{"compound": "WSSe", "space_group": "Pmma", "system": "neutral W vacancy (next to 4 S and 2 Se), 24-atom cell, from the pure elements", "method": "HSE06+D3(BJ)", "remark": "doubtful: it includes the strain energy of another functional's geometry", "formation energy [eV]": 6.76}
{"compound": "SnS2", "space_group": "I41/amd", "system": "Ca_Sn, 1 in 8", "method": "PET-OMat-S (machine-learned potential)", "substitution energy [eV]": -0.67}
{"compound": "RbLi2YCl6", "space_group": "R-3", "method": "r2SCAN meta-GGA", "remark": "doubtful", "mean electron effective mass [m_e]": 2.29}
{"compound": "Ga4CaO7", "space_group": "C2/c", "system": "Sn_Ga (site 1 of 2), 1 in 8", "method": "r2SCAN meta-GGA", "substitution energy [eV]": 2.80}
{"compound": "ZrAgZn2", "space_group": "Fm-3m", "system": "Al substituting for Zn, 1 in 16", "method": "HISS", "density of states within about 0.4 eV of the Fermi level [states/eV per atom]": 0.342}
{"compound": "Rh3InNa4Se8", "space_group": "R-3m", "method": "DFT (PBEsol)", "elastic constant C33 [GPa]": 62.28, "elastic constant C44 [GPa]": 21.22, "highest zone-centre vibration of the computed cell [cm⁻¹]": 237.2, "energy of mixing from NaRhSe2 and NaInSe2 in the R-3m structure [meV/atom]": 15.66, "Poisson's ratio (Hill average)": 0.280, "longitudinal speed of sound in a polycrystal [km/s]": 3.970}
{"compound": "(100)-oriented CuSrSeF surface", "space_group": "P4/nmm", "system": "6.0 Å film", "method": "SOGGA", "ionization energy [eV]": 3.23}
{"compound": "(100)-oriented Sn3CuBa surface", "space_group": "I4mm", "system": "9.8 Å film", "method": "HSE12", "computed band gap [eV]": 0.00}
{"compound": "(11-20)-oriented Mo2VTiN4 surface", "space_group": "P-6m2", "system": "4.2 Å film", "method": "r2SCAN meta-GGA", "mean distance to the nearest neighbour [Å]": 1.987, "distance between the film's outermost nuclei [Å]": 2.789, "shortest distance between two atoms [Å]": 1.895}
{"compound": "(100)-oriented CdLiPSe4 surface", "space_group": "I-4", "system": "9.3 Å film", "method": "DFT-LDA", "remark": "doubtful: it includes the strain energy of another functional's geometry", "surface energy [J/m2]": 0.33}
{"compound": "Sn5Cu6Au", "space_group": "Pm", "system": "Vac_Cu⁰ (next to 2 Cu and 6 Sn), 24-atom cell, from the pure elements", "method": "MACE-MPA-0 (machine-learned potential)", "formation energy [eV]": 0.42}
{"compound": "K2NiF4-type Ca2SiO4", "system": "Mo_Si, 1 in 5", "method": "r2SCAN meta-GGA", "net spin moment of the cell [μB]": 2, "largest spin moment on one atom [μB]": 1.167}
{"compound": "V12GeAs3", "space_group": "Fm-3", "method": "rMS-RPBEl", "remark": "doubtful: it includes the strain energy of another functional's geometry", "energy of mixing from V3Ge and V3As in the Pm-3n structure [meV/atom]": -2.203}
{"compound": "(100)-oriented Nb2ScSi2 surface", "space_group": "P4/mbm", "system": "10.3 Å film", "method": "HSE06 hybrid DFT", "computed band gap [eV]": 0.00}
{"compound": "(0001)-oriented NiPd3 surface", "space_group": "P63/mmc", "system": "4.4 Å film", "method": "PBEsol+DMFT", "largest lasting moment of a d shell in the paramagnet [μB]": 0.926, "largest instantaneous moment of a d shell [μB]": 1.040}
{"compound": "Pb2STe", "space_group": "R-3m", "system": "neutral Pb-on-Te antisite, 32-atom cell, from the pure elements", "method": "MS-B86bl", "remark": "doubtful: it includes the strain energy of another functional's geometry", "formation energy [eV]": 2.35}
{"compound": "L10 FeNi", "space_group": "P4/mmm", "system": "(110) surface, 7.0 Å film", "method": "DFT (PBEsol)", "density of states within about 0.2 eV of the Fermi level [states/eV per atom]": 1.076, "spin polarisation near the Fermi level [%]": -66.28, "largest spin moment on one atom [μB]": 2.891}
{"compound": "RhPt8Al2", "space_group": "C2/m", "system": "(001) surface, 17.7 Å film", "method": "r2SCAN meta-GGA", "mean distance to the nearest neighbour [Å]": 2.611, "distance between the film's outermost nuclei [Å]": 16.98, "shortest distance between two atoms [Å]": 2.505}
{"compound": "Au2Ca2Ba", "space_group": "Cmc21", "system": "Ca_Ba⁰, 30-atom cell, from the pure elements", "method": "DFT (PBEsol)", "formation energy [eV]": 0.18}
{"compound": "(0001)-oriented Ir3Ta surface", "space_group": "R-3m", "system": "4.5 Å film", "method": "HSE06 hybrid DFT", "density of states within about 0.2 eV of the Fermi level [states/eV per atom]": 0.820}
{"compound": "MnNiZn3Cd3", "space_group": "Amm2", "method": "PET-OMat-S (machine-learned potential)", "volume [Å³/atom]": 16.3}
{"compound": "(001)-oriented UNa4O5 surface", "space_group": "I4/m", "system": "4.6 Å film", "method": "DFT (PBEsol)", "ionization energy [eV]": 4.34}
{"compound": "TlOCl", "system": "S_Cl in a sheet, 1 in 8", "method": "DFT (PBEsol)", "substitution energy [eV]": 2.44}
{"compound": "BaCuBSe3", "space_group": "C2/m", "method": "DFT (PBEsol)", "volume [Å³/atom]": 23.4}
{"compound": "(10-10)-oriented In7Mg2 surface", "space_group": "P-31m", "system": "10.3 Å film", "method": "PET-OMat-S (machine-learned potential)", "surface energy [J/m2]": 0.43}
{"compound": "Ga3U", "space_group": "Pm-3m", "system": "Cd_Ga, 1 in 24", "method": "r2SCAN meta-GGA", "density of states within about 0.4 eV of the Fermi level [states/eV per atom]": 0.464, "net spin moment of the cell [μB]": 0.000, "largest spin moment on one atom [μB]": 2.379}
{"compound": "In5Co2Zr2Hf2", "space_group": "P2/m", "method": "r2SCAN meta-GGA", "lattice constant a [Å]": 7.501, "lattice constant b [Å]": 3.261, "lattice constant c [Å]": 9.030}
{"compound": "RbCrI3", "space_group": "C2/m", "system": "(100) surface, 13.6 Å film", "method": "DFT (PBEsol)", "largest spin moment on one atom [μB]": 3.712}
{"compound": "Ti2In2O7", "space_group": "C2/m", "system": "S_O (2-fold site), 1 in 21", "method": "SOGGA11", "computed widest gap near the Fermi level [eV]": 2.712, "computed gap between filled and empty levels [eV]": 2.712}
{"compound": "Bi12O6GeS11", "space_group": "Cmm2", "method": "BEEF-vdW", "largest spin moment on one atom [μB]": 0.516}
{"compound": "LaYAg2", "space_group": "Fm-3m", "method": "MS-B86bl", "density of states within about 0.4 eV of the Fermi level [states/eV per atom]": 0.859}
{"compound": "(10-10)-oriented Al6Zn2Rh surface", "space_group": "P-62m", "system": "18.4 Å film", "method": "HSE06 hybrid DFT", "density of states within about 0.2 eV of the Fermi level [states/eV per atom]": 0.286}